We ran PBEsol on SnHf2O6 in C222 and found that its heat of formation is -2.64 eV/atom.